First-principles data

A-La2O3, Al(La)-Sr(La) complex, charge -1, atom: O with 1 Al at 1.79 Å, 2 La at 2.49 to 2.50 Å and 1 Sr at 2.79 Å, 1.8 Å from the defect
functional: r²SCAN ΔSCF
remark: such values missed their lab check
O 1s core-level shift relative to the same site in the perfect crystal: 0.20 eV
O 1s core-level binding energy shift relative to the average over O sites in the perfect crystal: 0.33 eV
initial-state contribution to the O 1s core-level shift relative to the same site in the perfect crystal: -0.15 eV
final-state contribution to the O 1s core-level shift relative to the same site in the perfect crystal: 0.35 eV

Rh [Fm-3m], (311) surface plane, 16.0 Å slab model cut between planes separated by 1.15 Å, positions optimized in a (1×1) cell, rhodium site 0.96 Å deeper than the outermost atom
functional: r2SCAN meta-GGA
remark: r2SCAN probably overstates the clean faces' magnetism
vertical shift from the bulk lattice site (positive towards the vacuum): 0.03 angstrom
displacement parallel to the surface from the ideal bulk site: 0.01 angstrom
Bader charge: -0.01 e
d_min(Rh-Rh): 2.6 angstrom

otherwise adsorbate-free GaAs(110) surface, reaction CH3* + H* → CH4(g) (recombinative desorption) at two bonded surface atoms (Ga-CH3 and Bi-H), lateral cell area of 1.35 nm²
functional: transition-state theory on RPBE//r²SCAN+rVV10
remark: r2SCAN+rVV10 missed its lab check on barriers
log10 k (k in s⁻¹) at 400 °C: 6.7
log10 k (k in s⁻¹) at 550 °C: 7.8
log10 k (k in s⁻¹) at 700 °C: 8.5

MgZn7Se8 [F-43m], Cu(Zn), ordered alloy, Wyckoff position 4b, coordinated by 4 Se at an average distance of 2.47 Å
functional: r²SCAN with HSE06 band edges
remark: a further charge may be stable; this method missed its lab check
upper limit of the stable charge-state range: 0.00 e
minimum stable charge state: -1 e